Simulation summary

1. platinum dialuminide in Fm-3m, freestanding 0.21-nm-thick (110)-oriented thin film, 1 atom thick, at 300 K, current in the [001] direction: RPBE on rescaled r²SCAN geometries (remark: not checked against measurements) conductance per unit width in the ballistic limit 2.62 G₀/nm, area-specific ballistic conductance G_bal/A 0.961 ×10¹⁵ S/m², bulk-normalized ballistic conductance per area 1.07, conductivity relative to bulk at the same constant relaxation time 0.850
2. Al3Hf in I4/mmm, freestanding 2.35-nm-thick (112)-oriented thin film, TiAl3-type structure, 10 atomic layers, 300 K, conduction along [11-1]: PBEsol + non-self-consistent spin-orbit coupling on rescaled r²SCAN geometries (remark: not checked against measurements) Sharvin conductance per width G_Sh/W at a Fermi-level offset of -0.2 eV 11.0 G₀/nm, Sharvin conductance per width G_Sh/W at a Fermi-level offset of -0.1 eV 10.4 G₀/nm, Sharvin conductance per width G_Sh/W at a Fermi-level offset of +0.1 eV 9.84 G₀/nm, Sharvin conductance per width G_Sh/W at a Fermi-level offset of +0.2 eV 8.99 G₀/nm
3. IrSi in Pnma, free-standing 1.26 nm thick (001) film, 16 atomic layers, both faces Si-terminated and cut 0.89 Å above the next Ir layer, 300 K, current along [100]: r2SCAN (remark: not checked against measurements) Sharvin conductance per width G_Sh/W at a Fermi-level offset of -0.2 eV 3.86 G₀/nm, Sharvin conductance per width G_Sh/W at a Fermi-level offset of -0.1 eV 3.26 G₀/nm, Sharvin conductance per width G_Sh/W at a Fermi-level offset of +0.1 eV 3.27 G₀/nm, Sharvin conductance per width G_Sh/W at a Fermi-level offset of +0.2 eV 3.54 G₀/nm
4. diplatinum silicide in I4/mmm, freestanding 1.22-nm-thick (112)-oriented thin film, 6-monolayer film, J ∥ [11-1], 300 K: r2SCAN (remark: not checked against measurements) Sharvin conductance per width G_Sh/W at a Fermi-level offset of -0.2 eV 9.18 G₀/nm, Sharvin conductance per width G_Sh/W at a Fermi-level offset of -0.1 eV 8.79 G₀/nm, Sharvin conductance per width G_Sh/W at a Fermi-level offset of +0.1 eV 7.91 G₀/nm, Sharvin conductance per width G_Sh/W at a Fermi-level offset of +0.2 eV 9.92 G₀/nm
5. osmium monosilicide in Pm-3m, freestanding 1.78-nm-thick (111)-oriented thin film, 21-atomic-layer slab, Si termination on both surfaces, 300 K, current ∥ [10-1]: PBEsol + non-self-consistent spin-orbit coupling on rescaled r²SCAN geometries (remark: not checked against measurements) Sharvin conductance per width G_Sh/W at a Fermi-level offset of -0.2 eV 11.4 G₀/nm, Sharvin conductance per width G_Sh/W at a Fermi-level offset of -0.1 eV 10.3 G₀/nm, Sharvin conductance per width G_Sh/W at a Fermi-level offset of +0.1 eV 6.84 G₀/nm, Sharvin conductance per width G_Sh/W at a Fermi-level offset of +0.2 eV 7.13 G₀/nm
6. nickel monosilicide in Pnma, freestanding 1.11-nm-thick (001)-oriented thin film, 16 atomic layers thick, terminated on each side by Si 0.59 Å above the next Ni plane before relaxation, ordered top-side O adsorption at 5.9×10¹⁴ atoms/cm², [010] transport at 300 K: RPBE on rescaled r²SCAN geometries (remark: not checked against measurements) conductance per unit width in the ballistic limit 5.78 G₀/nm, area-specific ballistic conductance G_bal/A 0.395 ×10¹⁵ S/m², bulk-normalized ballistic conductance per area 0.702, conductivity relative to bulk at the same constant relaxation time 0.578, ballistic conductance ratio G/G_clean (same crystallographic direction) 0.755
7. copper dialuminide in I4/mcm, freestanding 0.57-nm-thick (110)-oriented thin film, 5 atomic planes, both surfaces truncated at the Al plane 1.35 Å above the next Al plane, ordered array of 4.9 H adatoms per nm² on the upper surface, current in the [1-1-1] direction at 300 K: PBEsol on rescaled r²SCAN geometries (remark: not checked against measurements) Sharvin conductance per width G_Sh/W at a Fermi-level offset of +0.2 eV 3.78 G₀/nm
8. titanium disilicide in Fddd, freestanding 2.98-nm-thick (001)-oriented thin film, axes chosen so that a < b < c, 14-atomic-layer slab, ordered hydrogen overlayer on the upper surface, coverage 5.1 atoms nm⁻², 300 K, current in the [100] direction: PBEsol on rescaled r²SCAN geometries (remark: not checked against measurements) Sharvin conductance per width G_Sh/W at a Fermi-level offset of -0.2 eV 24.1 G₀/nm, Sharvin conductance per width G_Sh/W at a Fermi-level offset of -0.1 eV 22.7 G₀/nm, Sharvin conductance per width G_Sh/W at a Fermi-level offset of +0.1 eV 19.3 G₀/nm, Sharvin conductance per width G_Sh/W at a Fermi-level offset of +0.2 eV 19.0 G₀/nm